{"compound": "CaMg2(SO4)3", "space_group": "P63/m", "system": "holes", "method": "HSE06+SOC", "remark": "The holes are so heavy that they may hop rather than move in bands, which the calculation assumes", "thermopower S with 1e+18 carriers/cm³ at 600 K [μV/K]": 864, "thermopower S with 1e+19 carriers/cm³ at 600 K [μV/K]": 666, "thermopower S with 1e+20 carriers/cm³ at 600 K [μV/K]": 468, "thermopower S with 1e+21 carriers/cm³ at 600 K [μV/K]": 270}
{"compound": "Ge(SO4)2", "space_group": "C2/c", "system": "holes", "method": "r2SCAN+SOC", "remark": "The holes are so heavy that they may hop rather than move in bands, which the calculation assumes", "thermopower S with 1e+18 carriers/cm³ at 600 K [μV/K]": 874, "thermopower S with 1e+19 carriers/cm³ at 600 K [μV/K]": 675, "thermopower S with 1e+20 carriers/cm³ at 600 K [μV/K]": 477, "thermopower S with 1e+21 carriers/cm³ at 600 K [μV/K]": 280}
{"compound": "SrMgCr2O8", "space_group": "P-3m1", "system": "electrons", "method": "HSE06+SOC", "remark": "The electrons are so heavy that they may hop rather than move in bands, which the calculation assumes", "thermopower S with 1e+18 carriers/cm³ at 600 K [μV/K]": -830, "thermopower S with 1e+19 carriers/cm³ at 600 K [μV/K]": -632, "thermopower S with 1e+20 carriers/cm³ at 600 K [μV/K]": -433, "thermopower S with 1e+21 carriers/cm³ at 600 K [μV/K]": -234}
{"compound": "Ba6BiP3", "space_group": "P21/m", "system": "electrons", "method": "HSE06+SOC", "thermopower S with 1e+18 carriers/cm³ at 600 K [μV/K]": -575, "thermopower S with 1e+19 carriers/cm³ at 600 K [μV/K]": -382, "thermopower S with 1e+20 carriers/cm³ at 600 K [μV/K]": -206, "thermopower S with 1e+21 carriers/cm³ at 600 K [μV/K]": -70}